the reaction Rh(acac)(cod)* → Rh(cod)* + acac* on Rh(211) precovered with 7.9 NH per nm², 1.78 nm² cell, acac: acetylacetonate, cod: 1,5-cyclooctadiene by harmonic transition-state theory on rev-vdW-DF2 (remark: this method missed its lab check on clean surfaces' barriers; any barrier to entering the layer is left out; may be too fast, as any rise to the separated fragments isn't counted) → log10 of the reaction probability per collision from the gas (300 °C, if the layer doesn't block it) -2.3
reaction SiH3N(CH3)2* → N(CH3)2* + SiH3* on Ni-terminated δ-Ni2Si(100) (axes b < a < c) precovered with 2.9 PF3 per nm², 1.05 nm² cell by harmonic transition-state theory on r²SCAN+rVV10//rev-vdW-DF2 (remark: the same calculation in rev-vdW-DF2 missed its lab check on clean surfaces' barriers; may be too fast, as any rise to the separated fragments isn't counted) → log10 of the reaction probability per collision from the gas (300 °C, if the layer doesn't block it) 0.0
H–I bond scission in adsorbed HI to give adatoms on fluorine-precovered Ir(111) (13.6 F atoms/nm²), 1.03 nm² cell by harmonic transition-state theory on rev-vdW-DF2 (remark: this method missed its lab check on clean surfaces' barriers; any barrier to entering the layer is left out) → log10 of the reaction probability per collision from the gas (300 °C, if the layer doesn't block it) 0.0
dissociation of adsorbed MoBr₄ into adsorbed MoBr₃ and Br on O-precovered Mo(110) (10.7 O atoms per nm²), 1.12 nm² cell by harmonic transition-state theory on optB88-vdW//rev-vdW-DF2 (remark: the same calculation in rev-vdW-DF2 missed its lab check on clean surfaces' barriers; the layer has a lower arrangement that the search missed; the layer rearranges into a higher form than its reference, and a lower one may exist; may be too fast, as any rise to the separated fragments isn't counted) → log10 of the reaction probability per collision from the gas (300 °C, if the layer doesn't block it) 0.0
the reaction Ni(CH2CHCH2)(Cp)* → Ni(cyclo[CCHCHCHCH])(CH2CHCH2)* + H* on Ni/Si-terminated NiSi(111) precovered with 2.6 N(CH3)2 per nm², 1.16 nm² cell by harmonic transition-state theory on RPBE//rev-vdW-DF2 (remark: the barrier may be too high, as the path starts above the reactants' lowest state; the layer rearranges into a higher form than its reference, and a lower one may exist; any barrier to entering the layer is left out; may be too fast, as any rise to the separated fragments isn't counted) → log10 of the reaction probability per collision from the gas (300 °C, if the layer doesn't block it) -26.2
reaction Ru(chd)(CO)3* → Ru(chd)(CO)2* + CO* on Ru(10-15) precovered with 5.9 O per nm², 1.69 nm² cell, chd: 1,3-cyclohexadiene by harmonic transition-state theory on RPBE//rev-vdW-DF2 (remark: the layer rearranges into a higher form than its reference, and a lower one may exist; the search may have missed a lower arrangement of the layer; may be too fast, as any rise to the separated fragments isn't counted) → log10 of the reaction probability per collision from the gas (300 °C, if the layer doesn't block it) -9.9
elementary step RhCl₃* → RhCl₂* + Cl* on RhAl(110) (Al/Rh termination, H precoverage 11.9 nm⁻²), 1.01 nm² cell by harmonic transition-state theory on RPBE//rev-vdW-DF2 (remark: any barrier to entering the layer is left out; may be too fast, as any rise to the separated fragments isn't counted) → log10 of the reaction probability per collision from the gas (300 °C, if the layer doesn't block it) 0.0
reaction Ru(chd)(CO)3* → Ru(cyclo[CH2CHCHCHCHCH])(CO)3* + H* on Al-terminated RuAl(100) precovered with 14.9 Al per nm², 1.61 nm² cell, chd: 1,3-cyclohexadiene by harmonic transition-state theory on r²SCAN+rVV10//rev-vdW-DF2 (remark: the same calculation in rev-vdW-DF2 missed its lab check on clean surfaces' barriers; the layer is metastable; may be too fast, as any rise to the separated fragments isn't counted) → log10 of the reaction probability per collision from the gas (300 °C) -8.7
the reaction Si3H8* → SiH3SiH2SiH2* + H* on Si-terminated NbSi2(10-12) precovered with 6.5 Br per nm², 1.53 nm² cell by harmonic transition-state theory on optB88-vdW//rev-vdW-DF2 (remark: the same calculation in rev-vdW-DF2 missed its lab check on clean surfaces' barriers; the surface itself rearranges; the layer rearranges into a higher form than its reference, and a lower one may exist; the barrier may be far too high, as the top wasn't joined to the reactant; getting through the layer probably has a higher barrier; no saddle, as the path falls straight to the products) → log10 of the reaction probability per collision from the gas (300 °C, if the layer doesn't block it) -6.0
MoO₂Br₂* → MoOBr₂* + O* on Cl-precovered, Si-terminated Mo₃Si(110) (7.4 Cl/nm²), 1.35 nm² cell by harmonic transition-state theory on r²SCAN+rVV10//rev-vdW-DF2 (remark: the same calculation in rev-vdW-DF2 missed its lab check on clean surfaces' barriers; the saddle has no imaginary mode on a rigid slab; the layer rearranges into a higher form than its reference, and a lower one may exist; may be too fast, as any rise to the separated fragments isn't counted) → log10 of the reaction probability per collision from the gas (300 °C, if the layer doesn't block it) 0.0
reaction Ti(CH3CH(CH3)O)4* → Ti(CH3CH(CH3)O)3(CH3C(CH3)O)* + H* on Si-terminated C54-TiSi2(111) precovered with 17.6 Ti per nm², 1.82 nm² cell by harmonic transition-state theory on r²SCAN+rVV10//rev-vdW-DF2 (remark: the same calculation in rev-vdW-DF2 missed its lab check on clean surfaces' barriers; the surface itself rearranges; may include the slab's own magnetism; only an estimate, as no saddle converged; may be too fast, as any rise to the separated fragments isn't counted) → log10 of the reaction probability per collision from the gas (300 °C) 0.0